DFT results

MACE-MPA-0 (machine-learned potential) gives LuNbO4 in I4_1/amd, No. 141 an elastic constant C11 of 229.5 GPa, an elastic constant C12 of 105.0 GPa, an elastic constant C13 of 81.06 GPa, an elastic constant C33 of 223.3 GPa and an elastic constant C44 of -86.51 GPa. PET-OMat-S (machine-learned potential) gives LaLi6Sc in R-3m, No. 166 an elastic constant C11 of 27.30 GPa, an elastic constant C12 of 19.91 GPa, an elastic constant C13 of 15.83 GPa, an elastic constant C33 of 28.82 GPa and an elastic constant C44 of 1.84 GPa. PET-OMat-S (machine-learned potential) gives CuLi2MoNaSe4 in P-42m, No. 111 (remark: not the ground state) an elastic constant C11 of 39.55 GPa, an elastic constant C12 of 18.99 GPa, an elastic constant C13 of 18.88 GPa, an elastic constant C33 of 48.33 GPa and an elastic constant C44 of 1.95 GPa. PET-MAD-S 1.6 (machine-learned potential) gives BInN2 in P3m1, No. 156 (remark: doubtful: the cell is unstable against strain in DFT) an elastic constant C11 of 13.37 GPa, an elastic constant C12 of 367.0 GPa, an elastic constant C13 of 115.7 GPa, an elastic constant C33 of 570.4 GPa and an elastic constant C44 of 42.04 GPa. PET-OMat-S (machine-learned potential) predicts that Al4MoPt2Ru2 in P3m1, No. 156 has an elastic constant C11 of 153.0 GPa, an elastic constant C12 of 146.1 GPa, an elastic constant C13 of 129.4 GPa, an elastic constant C33 of 190.4 GPa and an elastic constant C44 of 31.73 GPa. rVV10 predicts that CdO2Sn in P4mm, No. 99 (remark: doubtful: the cell is unstable against strain in DFT) has an elastic constant C11 of 43.69 GPa, an elastic constant C12 of 57.30 GPa, an elastic constant C13 of 16.30 GPa, an elastic constant C33 of 26.84 GPa and an elastic constant C44 of -13.27 GPa. PET-MAD-S 1.6 (machine-learned potential) gives AlP2Sb in R3m, No. 160 an elastic constant C11 of 103.0 GPa, an elastic constant C12 of 36.50 GPa, an elastic constant C13 of 8.42 GPa, an elastic constant C33 of 40.51 GPa and an elastic constant C44 of -4.21 GPa. SevenNet-l3i5 (machine-learned potential) predicts that CoFe3MnPd3 in P-4m2, No. 115 has an elastic constant C11 of 40.08 GPa, an elastic constant C12 of 117.4 GPa, an elastic constant C13 of 34.77 GPa, an elastic constant C33 of 79.13 GPa and an elastic constant C44 of 20.29 GPa. MACE-MPA-0 (machine-learned potential) predicts that Ba2Ga2HgO6 in R-3m, No. 166 has an elastic constant C11 of 99.82 GPa, an elastic constant C12 of 64.30 GPa, an elastic constant C13 of 30.15 GPa, an elastic constant C33 of 92.41 GPa and an elastic constant C44 of -2.89 GPa. MACE-MPA-0 (machine-learned potential) predicts that LaO3Sc in P3m1, No. 156 (remark: doubtful: the cell is unstable against strain in DFT) has an elastic constant C11 of 152.1 GPa, an elastic constant C12 of 132.8 GPa, an elastic constant C13 of 62.00 GPa, an elastic constant C33 of 117.5 GPa and an elastic constant C44 of 45.18 GPa. GGA-PBE predicts that Y2Pt2PSb in R3m (remark: doubtful: the cell is unstable against strain in DFT) has an elastic constant C11 of 116.5 GPa, an elastic constant C12 of 111.2 GPa, an elastic constant C13 of 73.70 GPa, an elastic constant C33 of 165.2 GPa and an elastic constant C44 of -19.40 GPa. GGA-PBEsol predicts that Ti in Im-3m, No. 229 (remark: doubtful: the cell is unstable against strain in DFT) has an elastic constant C11 of 100.9 GPa, an elastic constant C12 of 119.2 GPa and an elastic constant C44 of 39.49 GPa.